Computed values

Zn and Hf co-doped wurtzite AlN (25% and 25% of cation sites, respectively) (zero external stress, single Al24Zn12Hf12N48 SQS cell, concerted ferroelectric switching via layered hexagonal geometry) was studied in HSE06 on r²SCAN+rVV10 geometries, where its calculated band-gap energy (at the transition state) equals 2.1 eV. Within r²SCAN+rVV10, the reaction O-[C4H12NSi]* + HfCp(NMe2)3 → O-Hf(C5H5)(NMe2)2* + [C4H12NSi]NMe2 (HfCp(NMe2)3 = (cyclopentadienyl)tris(dimethylamido)hafnium) at a full inhibitor layer of bis(dimethylamino)dimethylsilane (bound by SiMe2(NMe2)2 + H* → SiC4H12N* + C2H7N; 2.1 per nm²), less one molecule per cell, on a-SiO2 (4.1 OH/nm²) (1.45 nm² surface unit cell) (remark: one patch of a glass that a learned potential made; the reference layer relaxed to a lower form; the slab has a lower form) is found to have a d(Si–N) of the reacting pair at the TS of 2.28 Å, a d(Hf–O) of the reacting pair at the TS of 3.23 Å, a d(Si–O) of the reacting pair at the TS of 1.77 Å and a d(Hf–N) of the reacting pair at the TS of 2.24 Å. Within ωB97M-V//ωB97X-D3(BJ), the oxidative addition Rh(acac)(g) + SiH2Cl2(g) → RhH(SiHCl2)(acac)(g) (acac: acetylacetonate) (remark: this method missed its lab check on transition metals' reaction enthalpies; a ground state's spin is unsure; the bond is only partly broken in the product) is found to have a heat of reaction ΔH at 298 K of -194.8 kJ mol⁻¹, a molar Gibbs energy change on reaction at 100 °C and a pressure of 1 bar of -123.8 kJ mol⁻¹, a molar Gibbs energy change on reaction at 200 °C and a pressure of 1 bar of -104.0 kJ mol⁻¹, a molar Gibbs energy change on reaction at 300 °C and a pressure of 1 bar of -84.4 kJ mol⁻¹ and a molar Gibbs energy change on reaction at 400 °C and a pressure of 1 bar of -64.9 kJ mol⁻¹. Within r²SCAN+rVV10, polar orthorhombic (Pca21) Hf0.5Zr0.5O2 with Mg on 3.12% of the cation sites and compensating vacancies on 1.56% of the O sites ((111) film at +2% biaxial strain, one quasi-random Zr16Hf15MgO63 cell, uniform polarization reversal through the tetragonal structure) (remark: not checked against measurements) is found to have a ΔEsw (switching barrier) of 33.7 meV per formula unit, a total energy change on polarization reversal with the dopant configuration frozen of 5.7 meV per formula unit, a Psp (half the switching charge along c) of 44.0 μC/cm2 and an out-of-plane component of the spontaneous polarization (Ps) of 25.0 μC/cm2. an intermediate complex in the ligand exchange Nb(CH3O)5 + AlH3 → NbH(CH3O)4 + AlH2(CH3O) in the gas phase (singlet spin state, old bonds retained alongside the new) was studied in PBE0-D3(BJ)//ωB97X-D3(BJ) (remark: not checked against measurements), where its relative enthalpy at 298 K (vs. separated reactants) equals -168.1 kJ mol⁻¹. the CH3CH2CH2C adsorbate on Ru(10-11) was studied in RPBE//rev-vdW-DF2 (remark: the same calculation in rev-vdW-DF2 missed its lab check), where its formation energy w.r.t. CH4(g) + H2(g) equals 2.92 eV. Within RPBE//rev-vdW-DF2, the surface step MoO(OH)Cl2* + H* → MoOCl2* + H2O* on the (111) face of molybdenum (remark: this method puts whole depositions too far uphill) is found to have an energy of reaction with all species adsorbed separately of 0.58 eV. the gas-phase reaction Sc(OEt)3 → Sc(OEt)2 + OEt was studied in CCSD(T)//PBE0-D3(BJ) (remark: not checked against measurements), where its DH_298 (bond dissociation enthalpy) equals 487.3 kJ mol⁻¹. A C atom (bonded to 3 C and Ru; one of 2 alike) of intact adsorbed Ru(EtCp)2 on (2×2)-O_fcc/Ir(111) at θ_O = 0.25 (adsorption density 0.98 nm⁻²) was studied in r²SCAN ΔSCF on r²SCAN+rVV10 geometries (remark: its lab check passed, but had no case like this; partly dissociated, with a bond stretched by over 18%; the hole is probably overscreened in this small cell), where its binding energy of the C 1s photoemission line (zero at the Fermi level, calibrated using one measured line) equals 284.96 eV. HfO2:(La,Ta) in the polar Pca2₁ phase, on 12.5% and 12.5% of cation sites respectively (zero pressure, single Hf24La4Ta4O64 SQS realization, lowest switching path found with all atoms free to move independently, 32 f.u.) was studied in HSE06 on r²SCAN+rVV10 geometries (remark: the polar phase is strongly distorted; the saddle is unconfirmed), where its calculated band-gap energy (at the transition state) equals 5.5 eV. Within GGA-PBEsol, a 3-atom W cluster on bare β-Mo2N(001) (most stable cluster geometry obtained, surface reaction not included) (remark: the same calculation in r2SCAN+rVV10 missed its lab check; rests on an intact structure that is metastable against reacting with the surface) is found to have a binding energy per atom relative to isolated adatoms (positive = bound) of 0.56 eV, an E_detach (one atom to an isolated adatom) of 1.22 eV, an excess energy per atom relative to the bulk metal of 2.21 eV and an E_bind per atom, free-atom reference (positive = stable) of 6.93 eV. The reaction OH(surface) + 1/2 Br2(g) → Br(surface) + 1/2 O2(g) + 1/2 H2(g) on hydroxylated monoclinic ZrO2(-111), with 4.5 bridging OH per nm², after replacing 1.5 OH per nm² by Br (surface unit cell of 1.33 nm²) was studied in HSE06//r²SCAN+rVV10 (remark: not checked against measurements), where its average reaction energy from zero to this coverage equals 1.35 eV. The reaction PH2* → PH* + H* (decomposition of an adsorbed fragment; the group's H moves to a surface As atom that is three or more bonds from its site, and its P atom bonds to a surface Ga atom that is two bonds from its site) at two bonded surface atoms (Ga-PH2 and As-H) on otherwise clean GaAs(110) (1.35 nm² cell) was studied in r²SCAN+rVV10, where its ΔZPE‡ equals -0.07 eV and its ZPE correction to the reaction energy equals -0.03 eV. Within PBE0-D3(BJ)//ωB97X-D3(BJ), dissociative electron ionisation of an isolated TeOBr molecule into TeO⁺, atomic bromine and 2 outgoing electrons (remark: not checked against measurements) is found to have a thermochemical threshold Eth(0 K) of 11.57 eV. Within r²SCAN, a-SiO2/a-InGaZnO4 interface with a nearby oxygen vacancy (3.1 Å into the a-InGaZnO4 from interface 2) (remark: one site in one model; a metastable level in HSE06; the glass itself may hold the carrier; the same calculation in HSE06 missed its lab check) is found to have a +1/0 trap level above the valence band edge of amorphous InGaZnO4 of 1.42 eV. Within harmonic transition-state theory on RPBE//rev-vdW-DF2, the reaction cyclo[CH(SiH2)CHCHCHCH]* → cyclo[CH(SiH)CHCHCHCH]* + H* on Si-terminated C49-TiSi2(021) (axes a < c < b) (remark: the saddle has no imaginary mode on a rigid slab; the surface itself rearranges; the barrier may be too low, as DFT didn't follow the whole path) is found to have a decadic logarithm of the forward rate coefficient in s⁻¹ at 200 °C of 7.8, a decadic logarithm of the forward rate coefficient in s⁻¹ at 300 °C of 8.7, a decadic logarithm of the forward rate coefficient in s⁻¹ at 400 °C of 9.4 and a log10 of the reverse rate constant in s⁻¹ at 300 °C, per site at unit coverages of 2.4.